{"formula": "isolated Cu adatom on Cu(111) with 0.25 ML of Ta substituted into the surface layer", "xc": "transition-state theory on PBEsol with r²SCAN+rVV10's prefactor", "remark": "not checked against measurements; the added element's arrangement is assumed", "per-path rate constant for hopping in the lowest-barrier direction at 25 °C [s⁻¹]": 1.1e+07, "per-path rate constant for hopping in the lowest-barrier direction at 100 °C [s⁻¹]": 1.4e+08, "per-path rate constant for hopping in the lowest-barrier direction at 250 °C [s⁻¹]": 2.5e+09, "per-path rate constant for hopping in the lowest-barrier direction at 400 °C [s⁻¹]": 1.2e+10}
{"formula": "a single Zn adatom on bare GaN(10-10)", "xc": "transition-state theory on PBEsol with r²SCAN+rVV10's prefactor", "remark": "the same calculation in r2SCAN+rVV10 missed its lab check on barriers", "per-path rate constant for hopping in the lowest-barrier direction at 25 °C [s⁻¹]": 1300, "per-path rate constant for hopping in the lowest-barrier direction at 100 °C [s⁻¹]": 130000, "per-path rate constant for hopping in the lowest-barrier direction at 250 °C [s⁻¹]": 2.6e+07, "per-path rate constant for hopping in the lowest-barrier direction at 400 °C [s⁻¹]": 4.9e+08}
{"formula": "isolated Co adatom on Co(0001) with 0.25 ML of Si substituted into the surface layer", "xc": "transition-state theory on r²SCAN+rVV10 with RPBE's prefactor", "remark": "not checked against measurements; the added element's arrangement is assumed", "per-path rate constant for hopping in the lowest-barrier direction at 25 °C [s⁻¹]": 1.7e+10, "per-path rate constant for hopping in the lowest-barrier direction at 100 °C [s⁻¹]": 4.9e+10}
{"formula": "a single Cu adatom on Mo(110) with Sn in a quarter of its top layer", "xc": "transition-state theory on r²SCAN+rVV10", "remark": "not checked against measurements; the added element's arrangement is assumed", "per-path rate constant for hopping in the lowest-barrier direction at 25 °C [s⁻¹]": 6.5, "per-path rate constant for hopping in the lowest-barrier direction at 100 °C [s⁻¹]": 1400, "per-path rate constant for hopping in the lowest-barrier direction at 250 °C [s⁻¹]": 660000, "per-path rate constant for hopping in the lowest-barrier direction at 400 °C [s⁻¹]": 2e+07}
{"formula": "a single Cu adatom on Ru(0001) with Si in a quarter of its top layer", "xc": "transition-state theory on RPBE with PBEsol's prefactor", "remark": "not checked against measurements; the added element's arrangement is assumed", "per-path rate constant for hopping in the lowest-barrier direction at 25 °C [s⁻¹]": 5.4e+09, "per-path rate constant for hopping in the lowest-barrier direction at 100 °C [s⁻¹]": 1.8e+10, "per-path rate constant for hopping in the lowest-barrier direction at 250 °C [s⁻¹]": 7e+10}
{"formula": "a single Cu adatom on Ir(111) under 3% of biaxial compression", "xc": "transition-state theory on PBEsol with r²SCAN+rVV10's prefactor", "remark": "not checked against measurements; only a scale, as the barrier is under 3 kT", "per-path rate constant for hopping in the lowest-barrier direction at 400 °C [s⁻¹]": 1.7e+11}
{"formula": "one Ru adatom on surface-alloyed W(110) (top-layer atomic ratio Ru:W = 1:3)", "xc": "transition-state theory on r²SCAN+rVV10", "remark": "not checked against measurements; the added element's arrangement is assumed", "per-path rate constant for hopping in the lowest-barrier direction at 25 °C [s⁻¹]": 1.5e-05, "per-path rate constant for hopping in the lowest-barrier direction at 100 °C [s⁻¹]": 0.040, "per-path rate constant for hopping in the lowest-barrier direction at 250 °C [s⁻¹]": 310, "per-path rate constant for hopping in the lowest-barrier direction at 400 °C [s⁻¹]": 45000}
{"formula": "single Mo adatom on the Al(111) surface", "xc": "transition-state theory on r²SCAN+rVV10", "remark": "this method missed its lab check on barriers; functionals disagree on its spin", "per-path rate constant for hopping in the lowest-barrier direction at 25 °C [s⁻¹]": 5.4e+10, "per-path rate constant for hopping in the lowest-barrier direction at 100 °C [s⁻¹]": 1.2e+11}